[r²SCAN+rVV10] antipolar orthorhombic (Pbca) ZrO2 co-doped with 6.25 cat.% Y and 6.25 cat.% Nb, epitaxial constraint: polar phase (001), biaxial strain -2%, orientation of lowest energy for this phase, 1 SQS, Zr28Y2Nb2O64: average Bader charge per Y atom = 2.25 e, average Bader charge per Zr atom = 2.69 e, average Bader charge per Nb atom = 2.88 e, average Bader charge per O atom = -1.34 e
[r²SCAN ΔSCF] wurtzite ZnO, complex formed by an O vacancy and a S-for-O substitution, charge 0, atom: Zn with 2 O at 2.00 Å, 1 S at 2.27 Å and 2 Zn at 2.63 to 2.64 Å, 1.6 Å from the defect (remark: such values missed their lab check, which had only other elements): Zn 2p core-electron binding energy shift (ΔCEBE) relative to the pristine lattice = 0.55 eV, initial-state term of ΔEB(Zn 2p) (defective minus perfect crystal) = 1.50 eV, final-state term of the Zn 2p CLS (referenced to the defect-free bulk) = -0.95 eV
[transition-state theory on optB88-vdW//r²SCAN+rVV10] OH-terminated amorphous HfO2 (6.7 OH nm⁻²), methoxo(methyl)bis(methylcyclopentadienyl)hafnium adsorbed on a full inhibitor layer of trimethoxy(propyl)silane (bound by Si(nPr)(OMe)3 + H* → SiC5H13O2* + CH4O; 2.5 per nm²), 1.19 nm² surface unit cell (remark: not checked against measurements; one patch of a glass that a learned potential made; with estimated vibrations): Arrhenius activation energy of molecular desorption at 250 °C = 0.98 eV, log10 of the rate coefficient for molecular desorption in s⁻¹ at 150 °C = 7.0, log10 of the rate coefficient for molecular desorption in s⁻¹ at 250 °C = 9.3, log10 of the rate coefficient for molecular desorption in s⁻¹ at 350 °C = 10.8
[r2SCAN] amorphous In2O3, O atom (neighbours In at 2.20 Å (which has 5 O), In at 2.21 Å (4 O), In at 2.24 Å (5 O), In at 2.27 Å (5 O); 2.66 Å from the defect) at an O vacancy (charge +1; the missing O was bonded to 4 In; nearest metals In at 2.0 Å, In at 2.3 Å, In at 2.4 Å, In at 2.8 Å and In at 4.0 Å) (remark: not checked against measurements; a learned potential made the glass; it may ionize in a larger cell; this form is never the stable one in HSE06): isotropic component of the ¹⁷O hyperfine tensor = -72.5 MHz, smallest-magnitude principal value of the ¹⁷O hyperfine tensor = -63.3 MHz, principal ¹⁷O hyperfine coupling constant of intermediate magnitude = -63.6 MHz, ¹⁷O hyperfine tensor eigenvalue of greatest magnitude = -90.6 MHz
[LDA] scandium-doped HfO2 in the polar Pca2_1 phase, Sc on 6.25% of cation sites with compensating V_O on 1.56% of O sites, (111) film, in-plane biaxial strain -3%, a single quasi-random Hf30Sc2O63 configuration (remark: not checked against measurements): ⟨ε^S⟩, static relative permittivity = 20.1, εzz^S (static, z along the film normal) = 21.3, average high-frequency dielectric constant ε∞ = 5.15, static dielectric constant for E ∥ a (long axis), clamped cell = 17.7, clamped static relative permittivity along b = 21.1, polar-axis (c) static dielectric constant, strain-clamped = 21.4
[r²SCAN-D4/SMD//B3LYP-D4] aqueous cleavage of the Ge-Ge bond of Ge(GeH3)(OH)2-GeH3 (a cluster model of germanium) by HF with HCl, 1 M pre-complexed etchant, +3 explicit H2O, associative route (remark: this method missed its lab check): Gibbs free energy of the reactant complex relative to the separated reactants at 25 °C = 3.5 kJ mol⁻¹, first transition-state Gibbs energy referenced to infinitely separated reactants (germanium–fluorine bond formation and 3 hydrogen transfers, 25 °C) = 22.3 kJ mol⁻¹, relative free energy ΔG of the adduct IM1 at 25 °C (separated reactants taken as zero) = 8.6 kJ mol⁻¹, second transition-state free energy at 25 °C for germanium–germanium bond cleavage with 2 hydrogen transfers, referenced to infinitely separated reactants = 134.2 kJ mol⁻¹, ΔG of the second intermediate vs. separated reactants (bond broken, new group bound to the center, 25 °C) = 117.7 kJ mol⁻¹, Gibbs energy ΔG of transition state 3 (involving 2 hydrogen transfers) at 25 °C referenced to the reactants at infinite separation = 118.6 kJ mol⁻¹
[ωB97M-V//ωB97X-D3(BJ)] loss of CO from Co(CO)(NO)(OH2) to give Co(NO)(OH2) in the gas phase (remark: not checked against measurements; unsure, as CCSD(T) disagrees; spin-contaminated): BDE at 0 K = 1.22 eV
[LAK] NbBe3 [R-3m, No. 166], r²SCAN geometry: resistivity–mean free path product for transport along a, constant-λ approximation = 17.7 ×10⁻¹⁶ Ω m², resistivity–mean free path product for transport along c, constant-λ approximation = 24.1 ×10⁻¹⁶ Ω m², ρ0λ from the directionally averaged conductivity in the constant-mean-free-path approximation = 19.4 ×10⁻¹⁶ Ω m²
[rev-vdW-DF2] MoO2(acac) adsorbed on the Mo(321) surface, acac: acetylacetonate: Bader net charge Q_ads = -2.69 e, ΔΦ upon adsorption (1 adsorbate per 1.67 nm²) = -0.52 eV, highest harmonic wavenumber of the adsorbate = 3043 cm-1
[PBEsol + transition-state theory with r²SCAN vibrations] ZrAl [Cmcm, No. 63], stoichiometric compound (remark: the same calculation in r2SCAN missed its lab check on diffusion in compounds; a lower path may exist): local Arrhenius slope −kB ∂ln D/∂(1/T) at 300 °C for net-transport, non-tracer D of Al along c = 3.13 eV, log₁₀ of the c-axis Al diffusivity for net mass transport (not the tracer diffusivity) in cm²/s at 100 °C = -43.3, log₁₀ of the c-axis Al diffusivity for net mass transport (not the tracer diffusivity) in cm²/s at 300 °C = -28.6, log₁₀ of the c-axis Al diffusivity for net mass transport (not the tracer diffusivity) in cm²/s at 400 °C = -24.5
[r²SCAN + SOC] CsCl-type LaZn [Pm-3m], r2SCAN structure (remark: the lattice has imaginary phonons at 295 K in one or more functionals): ρ₀λ figure of merit in the constant-mean-free-path approximation = 12.3 ×10⁻¹⁶ Ω m²
[r²SCAN with HSE06 band edges] cubic Y2O3 [Ia-3], Sn on Y's site, on the 8a site with 6 O neighbours at a mean 2.28 Å, with the pure elements as reservoirs (remark: not checked against measurements): formation energy with the Fermi level at midgap = 5.34 eV, lowest-formation-energy charge state at midgap = 1 e
[LAK on r²SCAN geometries] amorphous gallium zinc oxide with an atomic Ga:Zn ratio of 1:1, Ga atom (bonded to 4 O; 3.24 Å from the defect) at an O vacancy (charge +2; the missing O was bonded to 1 Ga and 3 Zn; nearest metals Zn at 2.0 Å, Zn at 2.3 Å, Zn at 2.5 Å, Ga at 3.2 Å and Ga at 3.2 Å) (remark: such values missed their lab check; a learned potential made the glass; includes a lasting rearrangement of the glass): nuclear quadrupole coupling constant C_Q of ⁷¹Ga = 17.7 MHz
[scalar-relativistic Hartree-Fock] an isolated pair of neutral Cl and Zn atoms, lowest electronic state found, relative to the separate atoms (remark: not checked against measurements): interaction potential at an internuclear distance of 0.2 Å = 9618.6 eV, interaction potential at an internuclear distance of 0.25 Å = 5984.3 eV, interaction potential at an internuclear distance of 0.3 Å = 3861.0 eV, interaction potential at an internuclear distance of 0.35 Å = 2593.8 eV, interaction potential at an internuclear distance of 0.4 Å = 1819.5 eV, interaction potential at an internuclear distance of 0.45 Å = 1327.1 eV
[rev-vdW-DF2] CCHCHCHCC(a) → CHCHCHC(a) + C2(a) at the Al-terminated RuAl(100) surface: TS bond distance of the cleaving C–C bond = 2.27 angstrom, absolute value of the transition-state imaginary frequency, frozen slab = 246 cm-1, net charge on the adsorbate at the saddle point (Bader partitioning) = -3.95 e, zero-point energy correction to the forward activation energy = -0.07 eV
[rev-vdW-DF2] 2×1-reconstructed (100) face of silicon with each row consisting of identically oriented OH–Si–Si–H dimers, band of the wag of CH2 bonded to C and N (mixed with the umbrella of CH3 bonded to C; 3 modes per cell) at the reacting site after the step O-H* + Hf(NEtMe)4 → O-Hf(NEtMe)3* + HNEtMe, 1.2 nm² supercell (remark: the product may have lower forms): harmonic band position averaged over modes with intensities as weights = 1337 cm-1
[PBE0-D3(BJ)] gas-phase reaction SnMe3(SiMe3) → SnMe3 + SiMe3: ΔH_diss(298 K) of the bond = 275.3 kJ mol⁻¹, ΔS(298 K, 1 bar) for the reaction = 170 J/(mol K)
[LDA] polar o-ZrO2 co-doped on the cation sublattice with Ga (3.12%) and Ta (3.12%), zero stress, single Zr30GaTaO64 SQS, homogeneous polarization switching via the tetragonal phase (remark: the same calculation in r2SCAN+rVV10 missed its lab check; real films switch at far lower fields): ideal coercive field from the steepest point of the switching energy profile, forward = 8.1 MV/cm, backward intrinsic coercive field (maximum-slope estimate from the switching path) = 8.8 MV/cm
[rev-vdW-DF2] AlFI2 adsorbed on Al/Rh-terminated RhAl(110) (remark: a bond is so stretched that an adsorbate may be little more than its pieces; some starts fell apart, so it may be short-lived): minimum bond length from adsorbed-species aluminum to surface rhodium = 2.42 angstrom, d_min(Al_ads-Al_surf) = 2.88 angstrom, minimum bond length from adsorbed-species iodine to surface rhodium = 2.74 angstrom, minimum bond length from adsorbed-species iodine to surface aluminum = 2.94 angstrom, aluminum–fluorine bond length in the adsorbate = 1.66 angstrom
[RPBE] (11-24)[1-100] symmetric tilt grain boundary in hcp Re (remark: not checked against measurements): work of separation = 4.87 J m⁻²
[r2SCAN] Mg/V co-doped zinc-blende AlN (16.7% Mg and 8.33% V, as fractions of cation sites), fully relaxed, single Al36Mg8V4N48 SQS (remark: not checked against measurements): lattice parameter a = 4.433 angstrom
[DD-RSH-CAM] ferroelectric LiNbO3 [R3c], interstitial W (remark: a lower state may be missing; an unsure finite-size correction; the guest may have taken a host atom's site; this method missed its lab check on levels): full width at half maximum of the emission band at 300 K for hole capture at charge +5 = 0.85 eV
[rev-vdW-DF2] CH3CH(CH)NC(CH3)NCH(CH)CH3 adsorbed on Co(0001): Bader net charge Q_ads = -1.38 e, ΔΦ upon adsorption (1 adsorbate per 1.33 nm²) = -1.25 eV, highest harmonic wavenumber of the adsorbate = 3077 cm-1
[RPBE//rev-vdW-DF2] reaction Ru(PhEt)(chd)* → Ru(chd)* + PhEt* on Ru(0001) precovered with 1.3 PhEt per nm², 1.59 nm² cell, PhEt: ethylbenzene, chd: 1,3-cyclohexadiene (remark: the saddle is mainly another motion than the bond's breaking; the reactant is unbound in this method, so this means little): activation energy from the adsorbed reactant = 1.58 eV
[ωB97M-V//ωB97X-D3(BJ)] gaseous BMe2(NH3), name: amminedimethylboron: energy of the relaxed cation relative to the cation at the neutral geometry = -0.93 eV
[r2SCAN] non-crystalline In–Ga–Zn oxide with [In]:[Ga]:[Zn] = 5:1:6, O atom (bonded to 2 In, 1 Ga and 1 Zn; 2.75 Å from the defect) at interstitial H (charge -1; as H on metal; nearest metals In at 1.9 Å, In at 2.0 Å, In at 2.2 Å, Zn at 2.9 Å and In at 3.5 Å) (remark: not checked against measurements; a learned potential made the glass; usually not the lowest form at this charge; includes a lasting rearrangement of the glass; without the cell's charged background, about 0.2 eV higher per unit of positive charge; with the core hole its sign may differ): O 1s BE shift (initial state only) vs. mean O BE of the defect-free film = 0.38 eV, initial-state chemical shift of the O 1s XPS binding energy from the same atom's defect-free value = 0.01 eV
[HSE06 on r²SCAN geometries] a-InGaZnO4 (low density, 5.24 g/cc), In atom (bonded to 5 O at 2.07 to 2.20 Å), non-defective cell, melt-quench realization 7 (remark: such values missed their lab check, which had only other elements; a learned potential made the glass): ¹¹⁵In NMR quadrupolar coupling parameter C_Q = -91 MHz
[B2GP-PLYP-D3(BJ)//ωB97X-D3(BJ)] gas-phase dissociative ionization e⁻ + GeMe3(O2CH) → GeMe3 + O2CH⁺ (rearranged) + 2 e⁻ (remark: not checked against measurements): thermochemical reaction threshold ΔE(0 K) = 12.11 eV
[RPBE] a 5-atom Pt cluster on W(110), lowest form found, unreacted with the surface (remark: the same calculation in r2SCAN+rVV10 missed its lab check): island binding energy per atom with respect to well-separated adatoms (> 0 if bound) = 0.07 eV, detachment energy of one atom to an isolated adatom = 0.16 eV, formation energy per atom with respect to bulk metal = -1.13 eV, mean adsorption energy per atom relative to free atoms (positive = exothermic) = 5.95 eV, E_3 + E_2 − EN (adsorbed clusters, N the total number of atoms) = 0.31 eV
[rev-vdW-DF2//r²SCAN+rVV10] a-MoO3 with 4.1 OH/nm² (Mo native oxide model), reaction HfCp2Me2 → HfC12H16* (in which its Hf-C bond parts; HfCp2Me2 = bis(cyclopentadienyl)dimethylhafnium), 1.46 nm² surface unit cell (remark: not checked against measurements; one patch of a glass that a learned potential made): E(adsorbed products) − E(separated reactants) = -3.12 eV
[PBEsol + Boltzmann transport with a constant relaxation time] Lu2AlSi2 [Immm], r2SCAN structure, axes a < b < c (remark: the same calculation in r2SCAN missed its lab check on Hall coefficients for a constant mean free path; so anisotropic that a polycrystal's value can lie far from the mean): ordinary low-field Hall coefficient RH for B ∥ a at 295 K (negative for electrons) = 4.01 ×10⁻¹⁰ m³/C, weak-field ordinary Hall coefficient at 295 K with the magnetic field along the b axis = 6.18 ×10⁻¹⁰ m³/C, low-field ordinary Hall coeff. (295 K, B ∥ c, n-type negative) = 2.38 ×10⁻¹⁰ m³/C, ordinary ⟨RH⟩ (295 K, B → 0, orientation average) = 4.19 ×10⁻¹⁰ m³/C
[r²SCAN-D4//ωB97X-D3(BJ)] gas-phase ligand exchange Rh(cod)Cp + AlCl3 → Rh(cod)Cl + AlCpCl2, cod: 1,5-cyclooctadiene (remark: not checked against measurements): H(TS) − ΣH(isolated starting reactants) at 298 K for step 1 of 2 on the singlet path = -27.0 kJ mol⁻¹